compound	space group	system	functional	remark	result
4H-SiC	-	C-site Sc, 4H, C(h) site, q = +1, Sc off-site in an interstitial-vacancy-like geometry, no phonon-carrier scattering, n_def = 1e20 cm⁻³	r²SCAN + T-matrix and Boltzmann transport	this method missed its lab check on dopants that give free carriers; the defect's scattering is probably a little low	mean phonon-defect scattering rate from the force-constant change alone (2 THz) 0.33 ns⁻¹; mean phonon-defect scattering rate from the force-constant change alone (3 THz) 1.9 ns⁻¹; mean phonon-defect scattering rate from the force-constant change alone (4 THz) 7.1 ns⁻¹; mean phonon-defect scattering rate from the force-constant change alone (6 THz) 92 ns⁻¹; mean phonon-defect scattering rate from the force-constant change alone (8 THz) 220 ns⁻¹; mean phonon-defect scattering rate from the force-constant change alone (12 THz) 210 ns⁻¹
diamond-cubic Ge	-	Al at an interstitial site, defects of charge +1 at 1 × 10²⁰ cm⁻³, no scattering by free electrons or holes	PBEsol (partly with r²SCAN force constants) + T-matrix and Boltzmann transport	the same calculation in r2SCAN missed its lab check on dopants that give free carriers; from a small supercell, whose images affect the defect strongly; the host's gap nearly or wholly closes in this functional	mean phonon-defect scattering rate from the force-constant change alone (0.5 THz) 0.032 ns⁻¹; mean phonon-defect scattering rate from the force-constant change alone (1 THz) 0.51 ns⁻¹; mean phonon-defect scattering rate from the force-constant change alone (1.5 THz) 9.6 ns⁻¹; mean phonon-defect scattering rate from the force-constant change alone (2 THz) 35 ns⁻¹; mean phonon-defect scattering rate from the force-constant change alone (3 THz) 41 ns⁻¹; mean phonon-defect scattering rate from the force-constant change alone (4 THz) 150 ns⁻¹
Ga1 In1 O4 Zn1	R3m	H at an interstitial site, ordered host, 1×10²⁰ defects per cm³ in charge state +1, excluding free-carrier scattering	PBEsol (partly with r²SCAN force constants) + T-matrix and Boltzmann transport	the same calculation in r2SCAN missed its lab check on dopants that give free carriers; the defect's scattering is probably a little low; the real, disordered material conducts heat much less well; rough, as an atom is too loosely held to be harmonic	mean phonon-defect scattering rate from the force-constant change alone (0.5 THz) 0.13 ns⁻¹; mean phonon-defect scattering rate from the force-constant change alone (1 THz) 2.2 ns⁻¹; mean phonon-defect scattering rate from the force-constant change alone (1.5 THz) 22 ns⁻¹; mean phonon-defect scattering rate from the force-constant change alone (2 THz) 110 ns⁻¹; mean phonon-defect scattering rate from the force-constant change alone (3 THz) 72 ns⁻¹; mean phonon-defect scattering rate from the force-constant change alone (4 THz) 57 ns⁻¹
C	Fd-3m	B on C's site, charge -1, no free-carrier scattering, 1e20 defects/cm³	HSE06 (partly with r²SCAN force constants) + T-matrix and Boltzmann transport	the same calculation in r2SCAN missed its lab check on dopants that give free carriers	mean phonon-defect scattering rate from the force-constant change alone (4 THz) 0.0057 ns⁻¹; mean phonon-defect scattering rate from the force-constant change alone (6 THz) 0.029 ns⁻¹; mean phonon-defect scattering rate from the force-constant change alone (8 THz) 0.097 ns⁻¹; mean phonon-defect scattering rate from the force-constant change alone (12 THz) 0.60 ns⁻¹; mean phonon-defect scattering rate from the force-constant change alone (16 THz) 4.5 ns⁻¹; mean phonon-defect scattering rate from the force-constant change alone (24 THz) 14 ns⁻¹
zincblende Ge0.5Si0.5	-	Ge-site Al, ordered host, 1×10²⁰ defects per cm³ in charge state -1, excluding free-carrier scattering	PBEsol (partly with r²SCAN force constants) + T-matrix and Boltzmann transport	the same calculation in r2SCAN missed its lab check on dopants that give free carriers; the real, disordered material conducts heat much less well	mean phonon-defect scattering rate from the force-constant change alone (0.5 THz) 0.0043 ns⁻¹; mean phonon-defect scattering rate from the force-constant change alone (1 THz) 0.070 ns⁻¹; mean phonon-defect scattering rate from the force-constant change alone (1.5 THz) 0.42 ns⁻¹; mean phonon-defect scattering rate from the force-constant change alone (2 THz) 3.4 ns⁻¹; mean phonon-defect scattering rate from the force-constant change alone (3 THz) 33 ns⁻¹; mean phonon-defect scattering rate from the force-constant change alone (4 THz) 24 ns⁻¹
β-Si3N4	-	N-site B, threefold-axis N (2c) replaced by B at 1x10^20 cm^-3, charge-neutral, relaxed away from the ideal substitutional position	HSE06 (partly with r²SCAN force constants) + T-matrix and Boltzmann transport	the same calculation in r2SCAN missed its lab check; this method makes the pure crystal's conductivity far too high	mean phonon-defect scattering rate from the force-constant change alone (2 THz) 0.36 ns⁻¹; mean phonon-defect scattering rate from the force-constant change alone (3 THz) 5.1 ns⁻¹; mean phonon-defect scattering rate from the force-constant change alone (4 THz) 5.2 ns⁻¹; mean phonon-defect scattering rate from the force-constant change alone (6 THz) 94 ns⁻¹; mean phonon-defect scattering rate from the force-constant change alone (8 THz) 100 ns⁻¹; mean phonon-defect scattering rate from the force-constant change alone (12 THz) 98 ns⁻¹
cubic BAs	-	As-site F, neutral charge state, relaxed off-site F, defect density 1e20 cm^-3	PBEsol (partly with r²SCAN force constants) + T-matrix and Boltzmann transport	the same calculation in r2SCAN missed its lab check; from a small supercell, whose images affect the defect strongly	mean phonon-defect scattering rate from the force-constant change alone (1.5 THz) 2.8 ns⁻¹; mean phonon-defect scattering rate from the force-constant change alone (2 THz) 220 ns⁻¹; mean phonon-defect scattering rate from the force-constant change alone (3 THz) 56 ns⁻¹; mean phonon-defect scattering rate from the force-constant change alone (4 THz) 92 ns⁻¹; mean phonon-defect scattering rate from the force-constant change alone (6 THz) 87 ns⁻¹; mean phonon-defect scattering rate from the force-constant change alone (8 THz) 73 ns⁻¹
zinc-blende InP	F-43m	Sn on In's site, charge +1, no free-carrier scattering, 1e20 defects/cm³	PBEsol (partly with r²SCAN force constants) + T-matrix and Boltzmann transport	the same calculation in r2SCAN missed its lab check on dopants that give free carriers; the defect's scattering is probably a little low	mean phonon-defect scattering rate from the force-constant change alone (0.5 THz) 0.0045 ns⁻¹; mean phonon-defect scattering rate from the force-constant change alone (1 THz) 0.10 ns⁻¹; mean phonon-defect scattering rate from the force-constant change alone (1.5 THz) 2.4 ns⁻¹; mean phonon-defect scattering rate from the force-constant change alone (2 THz) 19 ns⁻¹; mean phonon-defect scattering rate from the force-constant change alone (3 THz) 8.7 ns⁻¹
zincite (ZnO)	-	Zn-site Cd, neutral defects at 1e20 cm⁻³	PBEsol (partly with r²SCAN force constants) + T-matrix and Boltzmann transport	the same calculation in r2SCAN missed its lab check	mean phonon-defect scattering rate from the force-constant change alone (1.5 THz) 1.4 ns⁻¹; mean phonon-defect scattering rate from the force-constant change alone (2 THz) 8.0 ns⁻¹; mean phonon-defect scattering rate from the force-constant change alone (3 THz) 25 ns⁻¹; mean phonon-defect scattering rate from the force-constant change alone (4 THz) 14 ns⁻¹
rocksalt MgO	-	Mg-site B, charge state +1, off-center B, free-carrier scattering neglected, defect concentration 1×10²⁰ cm⁻³	PBEsol (partly with r²SCAN force constants) + T-matrix and Boltzmann transport	the same calculation in r2SCAN missed its lab check on dopants that give free carriers; the defect's scattering is probably a little low	mean phonon-defect scattering rate from the force-constant change alone (2 THz) 1.1 ns⁻¹; mean phonon-defect scattering rate from the force-constant change alone (3 THz) 5.2 ns⁻¹; mean phonon-defect scattering rate from the force-constant change alone (4 THz) 17 ns⁻¹; mean phonon-defect scattering rate from the force-constant change alone (6 THz) 190 ns⁻¹; mean phonon-defect scattering rate from the force-constant change alone (8 THz) 150 ns⁻¹; mean phonon-defect scattering rate from the force-constant change alone (12 THz) 220 ns⁻¹
wurtzite BeO	P6_3mc	Be-site Zn, defects of charge -2 at 1 × 10²⁰ cm⁻³, no scattering by free electrons or holes	HSE06 (partly with r²SCAN force constants) + T-matrix and Boltzmann transport	the same calculation in r2SCAN missed its lab check on dopants that give free carriers; the defect's scattering is probably a little low	mean phonon-defect scattering rate from the force-constant change alone (3 THz) 3.6 ns⁻¹; mean phonon-defect scattering rate from the force-constant change alone (4 THz) 17 ns⁻¹; mean phonon-defect scattering rate from the force-constant change alone (6 THz) 220 ns⁻¹; mean phonon-defect scattering rate from the force-constant change alone (8 THz) 190 ns⁻¹; mean phonon-defect scattering rate from the force-constant change alone (12 THz) 190 ns⁻¹; mean phonon-defect scattering rate from the force-constant change alone (16 THz) 240 ns⁻¹
cubic AlP	-	Al-site Sb, defects of charge +2 at 1 × 10²⁰ cm⁻³, no scattering by free electrons or holes	PBEsol (partly with r²SCAN force constants) + T-matrix and Boltzmann transport	the same calculation in r2SCAN missed its lab check on dopants that give free carriers; the defect's scattering is probably a little low	mean phonon-defect scattering rate from the force-constant change alone (1 THz) 0.031 ns⁻¹; mean phonon-defect scattering rate from the force-constant change alone (1.5 THz) 0.22 ns⁻¹; mean phonon-defect scattering rate from the force-constant change alone (2 THz) 0.80 ns⁻¹; mean phonon-defect scattering rate from the force-constant change alone (3 THz) 13 ns⁻¹; mean phonon-defect scattering rate from the force-constant change alone (4 THz) 52 ns⁻¹; mean phonon-defect scattering rate from the force-constant change alone (6 THz) 19 ns⁻¹
c-BN	-	B-site Ti, defects of charge +1 at 1 × 10²⁰ cm⁻³, no scattering by free electrons or holes	HSE06 (partly with r²SCAN force constants) + T-matrix and Boltzmann transport	the same calculation in r2SCAN missed its lab check on dopants that give free carriers; the defect's scattering is probably a little low; from a small supercell, whose images affect the defect strongly	mean phonon-defect scattering rate from the force-constant change alone (3 THz) 0.59 ns⁻¹; mean phonon-defect scattering rate from the force-constant change alone (4 THz) 2.1 ns⁻¹; mean phonon-defect scattering rate from the force-constant change alone (6 THz) 15 ns⁻¹; mean phonon-defect scattering rate from the force-constant change alone (8 THz) 100 ns⁻¹; mean phonon-defect scattering rate from the force-constant change alone (12 THz) 240 ns⁻¹; mean phonon-defect scattering rate from the force-constant change alone (16 THz) 130 ns⁻¹
α-GaN	-	Ga-site Ti, defects of charge +1 at 1 × 10²⁰ cm⁻³, no scattering by free electrons or holes	r²SCAN + T-matrix and Boltzmann transport	this method missed its lab check on dopants that give free carriers; the defect's scattering is probably a little low	mean phonon-defect scattering rate from the force-constant change alone (1 THz) 0.023 ns⁻¹; mean phonon-defect scattering rate from the force-constant change alone (1.5 THz) 0.12 ns⁻¹; mean phonon-defect scattering rate from the force-constant change alone (2 THz) 0.35 ns⁻¹; mean phonon-defect scattering rate from the force-constant change alone (3 THz) 1.5 ns⁻¹; mean phonon-defect scattering rate from the force-constant change alone (4 THz) 4.1 ns⁻¹; mean phonon-defect scattering rate from the force-constant change alone (6 THz) 13 ns⁻¹
monoclinic HfO2	-	Hf-site As, defects of charge -1 at 1 × 10²⁰ cm⁻³, no scattering by free electrons or holes	r²SCAN + T-matrix and Boltzmann transport	this method missed its lab check on dopants that give free carriers; the defect's scattering is probably a little low; the host's anharmonic force constants fit less well than usual	mean phonon-defect scattering rate from the force-constant change alone (1.5 THz) 1.6 ns⁻¹; mean phonon-defect scattering rate from the force-constant change alone (2 THz) 7.1 ns⁻¹; mean phonon-defect scattering rate from the force-constant change alone (3 THz) 51 ns⁻¹; mean phonon-defect scattering rate from the force-constant change alone (4 THz) 52 ns⁻¹; mean phonon-defect scattering rate from the force-constant change alone (6 THz) 54 ns⁻¹; mean phonon-defect scattering rate from the force-constant change alone (8 THz) 71 ns⁻¹
monoclinic Ga2O3	-	Li at an interstitial site, defects of charge +1 at 1 × 10²⁰ cm⁻³, no scattering by free electrons or holes	PBEsol (partly with r²SCAN force constants) + T-matrix and Boltzmann transport	the same calculation in r2SCAN missed its lab check on dopants that give free carriers; the defect's scattering is probably a little low; the longest shear waves are probably too slow	mean phonon-defect scattering rate from the force-constant change alone (1 THz) 0.28 ns⁻¹
wurtzite AlN	P63mc	Br on N's site, charge +2, no free-carrier scattering, 1e20 defects/cm³	r²SCAN + T-matrix and Boltzmann transport	this method missed its lab check on dopants that give free carriers; the defect's scattering is probably a little low	mean phonon-defect scattering rate from the force-constant change alone (2 THz) 0.18 ns⁻¹; mean phonon-defect scattering rate from the force-constant change alone (3 THz) 1.2 ns⁻¹; mean phonon-defect scattering rate from the force-constant change alone (4 THz) 5.0 ns⁻¹; mean phonon-defect scattering rate from the force-constant change alone (6 THz) 140 ns⁻¹; mean phonon-defect scattering rate from the force-constant change alone (8 THz) 140 ns⁻¹; mean phonon-defect scattering rate from the force-constant change alone (12 THz) 140 ns⁻¹
zincblende AlSb	-	Sb-site Sn, defects of charge -1 at 1 × 10²⁰ cm⁻³, no scattering by free electrons or holes	HSE06 (partly with r²SCAN force constants) + T-matrix and Boltzmann transport	the same calculation in r2SCAN missed its lab check on dopants that give free carriers; the defect's scattering is probably a little low; the change in the bonds probably reaches beyond the atoms calculated	mean phonon-defect scattering rate from the force-constant change alone (0.5 THz) 0.0044 ns⁻¹; mean phonon-defect scattering rate from the force-constant change alone (1 THz) 0.084 ns⁻¹; mean phonon-defect scattering rate from the force-constant change alone (1.5 THz) 1.2 ns⁻¹; mean phonon-defect scattering rate from the force-constant change alone (2 THz) 14 ns⁻¹; mean phonon-defect scattering rate from the force-constant change alone (3 THz) 15 ns⁻¹
alpha-Al2O3	-	Al-site La, neutral charge state, relaxed off-site La, defect density 1e20 cm^-3	PBEsol (partly with r²SCAN force constants) + T-matrix and Boltzmann transport	the same calculation in r2SCAN missed its lab check	mean phonon-defect scattering rate from the force-constant change alone (2 THz) 0.58 ns⁻¹; mean phonon-defect scattering rate from the force-constant change alone (3 THz) 3.2 ns⁻¹; mean phonon-defect scattering rate from the force-constant change alone (4 THz) 12 ns⁻¹; mean phonon-defect scattering rate from the force-constant change alone (6 THz) 130 ns⁻¹; mean phonon-defect scattering rate from the force-constant change alone (8 THz) 160 ns⁻¹; mean phonon-defect scattering rate from the force-constant change alone (12 THz) 210 ns⁻¹
zincblende BP	-	B-site In, neutral defects at 1e20 cm⁻³	PBEsol (partly with r²SCAN force constants) + T-matrix and Boltzmann transport	the same calculation in r2SCAN missed its lab check; from a small supercell, whose images affect the defect strongly	mean phonon-defect scattering rate from the force-constant change alone (1.5 THz) 0.059 ns⁻¹; mean phonon-defect scattering rate from the force-constant change alone (2 THz) 0.19 ns⁻¹; mean phonon-defect scattering rate from the force-constant change alone (3 THz) 1.1 ns⁻¹; mean phonon-defect scattering rate from the force-constant change alone (4 THz) 4.4 ns⁻¹; mean phonon-defect scattering rate from the force-constant change alone (6 THz) 160 ns⁻¹; mean phonon-defect scattering rate from the force-constant change alone (8 THz) 120 ns⁻¹
diamond cubic Si	-	As at a substitutional site, defects of charge +1 at 1 × 10²⁰ cm⁻³, no scattering by free electrons or holes	PBEsol (partly with r²SCAN force constants) + T-matrix and Boltzmann transport	the same calculation in r2SCAN missed its lab check on dopants that give free carriers	mean phonon-defect scattering rate from the force-constant change alone (1 THz) 0.0012 ns⁻¹; mean phonon-defect scattering rate from the force-constant change alone (1.5 THz) 0.0092 ns⁻¹; mean phonon-defect scattering rate from the force-constant change alone (2 THz) 0.043 ns⁻¹; mean phonon-defect scattering rate from the force-constant change alone (3 THz) 1.2 ns⁻¹; mean phonon-defect scattering rate from the force-constant change alone (4 THz) 9.4 ns⁻¹; mean phonon-defect scattering rate from the force-constant change alone (6 THz) 2.6 ns⁻¹
zincblende GaP	F-43m	Ga-site W, defects of charge -1 at 1 × 10²⁰ cm⁻³, no scattering by free electrons or holes	HSE06 (partly with r²SCAN force constants) + T-matrix and Boltzmann transport	the same calculation in r2SCAN missed its lab check on dopants that give free carriers; the defect's scattering is probably a little low; from a small supercell, whose images affect the defect strongly	mean phonon-defect scattering rate from the force-constant change alone (0.5 THz) 0.0023 ns⁻¹; mean phonon-defect scattering rate from the force-constant change alone (1 THz) 0.035 ns⁻¹; mean phonon-defect scattering rate from the force-constant change alone (1.5 THz) 0.20 ns⁻¹; mean phonon-defect scattering rate from the force-constant change alone (2 THz) 1.3 ns⁻¹; mean phonon-defect scattering rate from the force-constant change alone (3 THz) 25 ns⁻¹
bixbyite In2O3	Ia-3	C on O's site, charge +4, C relaxed off the site, like an interstitial beside a vacancy, no free-carrier scattering, 1e20 defects/cm³	HSE06 (partly with r²SCAN force constants) + T-matrix and Boltzmann transport	the same calculation in r2SCAN missed its lab check on dopants that give free carriers; the defect's scattering is probably a little low; the change in the bonds probably reaches beyond the atoms calculated; rough, as an atom is too loosely held to be harmonic	mean phonon-defect scattering rate from the force-constant change alone (0.5 THz) 0.28 ns⁻¹; mean phonon-defect scattering rate from the force-constant change alone (1 THz) 4.7 ns⁻¹; mean phonon-defect scattering rate from the force-constant change alone (1.5 THz) 24 ns⁻¹; mean phonon-defect scattering rate from the force-constant change alone (2 THz) 88 ns⁻¹; mean phonon-defect scattering rate from the force-constant change alone (3 THz) 180 ns⁻¹; mean phonon-defect scattering rate from the force-constant change alone (4 THz) 160 ns⁻¹
zincblende AlAs	-	Al-site Hf, defects of charge +1 at 1 × 10²⁰ cm⁻³, no scattering by free electrons or holes	HSE06 (partly with r²SCAN force constants) + T-matrix and Boltzmann transport	the same calculation in r2SCAN missed its lab check on dopants that give free carriers; the defect's scattering is probably a little low	mean phonon-defect scattering rate from the force-constant change alone (0.5 THz) 0.032 ns⁻¹; mean phonon-defect scattering rate from the force-constant change alone (1 THz) 0.58 ns⁻¹; mean phonon-defect scattering rate from the force-constant change alone (1.5 THz) 3.8 ns⁻¹; mean phonon-defect scattering rate from the force-constant change alone (2 THz) 18 ns⁻¹; mean phonon-defect scattering rate from the force-constant change alone (3 THz) 59 ns⁻¹; mean phonon-defect scattering rate from the force-constant change alone (4 THz) 38 ns⁻¹